{"compound": "tetragonal Au₄Ga₃", "space_group": "I4/mmm, No. 139", "method": "r2SCAN meta-GGA", "density [g/cm³]": 13.6}
{"compound": "orthorhombic WIr₂Zn₂", "space_group": "Cmmm, No. 65", "method": "r2SCAN meta-GGA", "remark": "elastically unstable", "density [g/cm³]": 15.6}
{"compound": "monoclinic Fe₂V(PO₄)₃", "space_group": "C2/c, No. 15", "method": "r2SCAN+U", "density [g/cm³]": 3.48}
{"compound": "BaBiP", "space_group": "Cmcm", "method": "r2SCAN+rVV10", "density [g/cm³]": 6.56}
{"compound": "L12 Fe₃Ni", "space_group": "Pm3̄m, No. 221", "method": "r2SCAN meta-GGA", "density [g/cm³]": 8.06}
{"compound": "tetragonal La₂Pt₄AuAl₃", "space_group": "P4̄m2, No. 115", "method": "r2SCAN meta-GGA", "density [g/cm³]": 11.2}
{"compound": "tetragonal LaPtCuAl₂", "space_group": "P4/nmm, No. 129", "method": "r2SCAN meta-GGA", "density [g/cm³]": 7.81}
{"compound": "orthorhombic LaZn₂In", "space_group": "Pmma, No. 51", "method": "r2SCAN meta-GGA", "remark": "elastically unstable", "density [g/cm³]": 7.16}
{"compound": "orthorhombic Cr₂MnAl", "space_group": "Immm, No. 71", "method": "r2SCAN meta-GGA", "remark": "elastically unstable", "density [g/cm³]": 5.55}
{"compound": "ZrNiPtAl", "space_group": "F-43m", "method": "r2SCAN meta-GGA", "density [g/cm³]": 9.94}
{"compound": "tetragonal UMn₂Si₂", "space_group": "I4/mmm, No. 139", "method": "r2SCAN meta-GGA", "density [g/cm³]": 8.07}
{"compound": "tetragonal Sc₂HfCo₅B₂", "space_group": "P4/mbm, No. 127", "method": "r2SCAN meta-GGA", "density [g/cm³]": 8.11}
{"compound": "tetragonal SrLa₂Au₂", "space_group": "P4/mbm, No. 127", "method": "r2SCAN meta-GGA", "remark": "elastically unstable", "density [g/cm³]": 8.36}
{"compound": "tetragonal La₂Ir₃AuSn₄", "space_group": "P4̄m2, No. 115", "method": "r2SCAN meta-GGA", "density [g/cm³]": 11.2}
{"compound": "cubic Hf₆Cu₇Zn₁₆", "space_group": "Fm3̄m, No. 225", "method": "r2SCAN meta-GGA", "density [g/cm³]": 10}
{"compound": "rhombohedral La₂CuFeO₆", "space_group": "R3̄, No. 148", "method": "r2SCAN+U", "density [g/cm³]": 6.94}